| Formula | Space group | Case | Functional | Remark | Result | measured |
|---|---|---|---|---|---|---|
| tetragonal Tl₃GeF₇ | #127 | (001) biaxial strain, ε = +0.8% | r²SCAN | - | lattice strain Δd/d0 of the (001) planes -0.825 % | - |
| tetragonal SnSiGe₂ | #115 | - | LDA | doubtful: it includes the strain energy of another functional's geometry | enthalpy of formation 0.07 eV/atom | - |
| monoclinic Gd-Cu-Ga compound Gd₃Cu₄Ga₄ | #8 | - | PBE+U | - | maximum atom-resolved spin moment 6.980 Bohr magnetons | - |
| rhombohedral TaSSe | #160 | - | LAK | doubtful: it includes the strain energy of another functional's geometry | enthalpy of formation -1.01 eV/atom | - |
| orthorhombic Bi₂Ca₄PN | #38 | - | LDA+SOC | - | density of states N(E) averaged over approximately EF ± 0.2 eV 0.259 states/eV per atom | - |
| alpha-Si₃N₄ | - | (0001) biaxial strain, ε = +3% | GGA-PBE | - | unit cell dimension a 8.043 Å; c-axis lattice parameter 5.576 Å; density 2.982 g/cm³; avg. NN distance rNN 1.760 Å; shortest center-to-vertex distance in the N coordination polyhedron 1.750 Å; maximum first-shell N–neighbour separation r_max 1.787 Å | unstrained Si3N4 (hexagonal, P31c): a = 7.748, c = 5.618 Å (298 K, hexagonal form with the longer c axis); unstrained Si3N4 (α, P31c): density 3.2 g/cm³ (300 K) |
| cubic zirconium vanadium oxide (Zr₃VO₈) | #221 | - | r²SCAN | - | theoretical band gap 0.00 eV | - |
| TiSiC2 | P-4m2 | - | r²SCAN+rVV10 | - | CBM effective mass 0.52 m0 | - |
| orthorhombic Ru-Cu-Al compound RuCuAl₄ | #65 | - | GGA-PBEsol | - | density of states N(E) averaged over approximately EF ± 0.2 eV 0.321 states/eV per atom | - |
| GeSi3O8 | Cmmm | - | HSE06+D3(BJ) | - | theoretical minimum direct band gap 5.587 eV | - |
| orthorhombic lead platinum sulfide (PbPt₃S₄) | #47 | - | LDA | - | unit cell dimension a 3.440 Å; b lattice parameter 3.556 Å; c-axis lattice parameter 13.36 Å; density 9.356 g/cm³; avg. NN distance rNN 2.355 Å | - |
| trigonal nickel copper indium antimonide (Ni₂CuInSb) | #156 | - | MACE-MPA-0 (machine-learned potential) | without LO-TO splitting | highest Γ-point phonon frequency 229 1/cm | - |